Ge(100)-(2×1) with the dangling bond of every dimer atom saturated by one H, Cl atom (in Cl3Si; bonded to Si; one of 3 alike) of the adsorbed product of the step Ge-H* + SiCl4 → Ge-SiCl3* + HCl, adsorbate coverage of 0.78 per nm² by HSE06 ΔSCF on r²SCAN+rVV10 geometries (remark: not checked against measurements; the product may have lower forms) -> EB(Cl 2p3/2) − EB(Cl 2p3/2, Cl bonded to Si in SiCl4 gas) -2.41 eV
monoclinic ZrO2, gold substitutional on zirconium (Au_Zr), charge 0, spin 1/2, about C1 symmetry, nucleus: O with 2 Zr at 2.08 to 2.12 Å and 1 O at 2.38 Å, with the most spin by r²SCAN on HSE06 geometries (remark: this charge is never the stable one; in a test radical the isotropic part was over 25% off the all-electron value) -> isotropic hyperfine interaction with the oxygen-17 nucleus -88.3 MHz, anisotropic ¹⁷O hyperfine coupling constant b (A∥ = a + 2b) -112 MHz
amorphous In-Ga-Zn oxide (In:Ga:Zn = 1:4:1), H atom (of a hydroxyl; nearest O at 0.981 and 1.96 Å; its O has Ga at 1.84 Å (which has 4 O), Zn at 2.05 Å (4 O)) at interstitial H (charge +1; as a hydroxyl; nearest metals Ga at 2.4 Å, Zn at 2.5 Å, Ga at 3.1 Å, Ga at 3.2 Å and Ga at 3.3 Å) by HSE06 on r²SCAN geometries (remark: such values missed their lab check, which had only other elements; a learned potential made the glass; includes a lasting rearrangement of the glass) -> ²H QCC (C_Q) 0.247 MHz, ηQ 0.10
alpha-cristobalite SiO2 (101) surface, single silanol coverage 4.9 /nm², reaction O-H* + CrO2Cl2 → O-CrO2Cl* + HCl (first ligand exchange), 1.63 nm² supercell by transition-state theory on r²SCAN+rVV10 (remark: this method missed its lab check on barriers) -> log₁₀ of the rate of crossing the barrier from the gas, per free site, in s⁻¹, at p = 1 Torr and T = 100 °C -3.4, log₁₀ of the rate of crossing the barrier from the gas, per free site, in s⁻¹, at p = 1 Torr and T = 200 °C -2.6, log₁₀ of the rate of crossing the barrier from the gas, per free site, in s⁻¹, at p = 1 Torr and T = 300 °C -2.1, log₁₀ of the rate of crossing the barrier from the gas, per free site, in s⁻¹, at p = 1 Torr and T = 400 °C -1.8, lg(k/s⁻¹), adsorbed state → TS, at 100 °C 3.0, lg(k/s⁻¹), adsorbed state → TS, at 200 °C 4.8